First-principles data

r²SCAN run on PbNi2F6 in No. 162, face: (1 0 1) finished: minimum surface energy among terminations of the (101) plane = 0.49 J m⁻²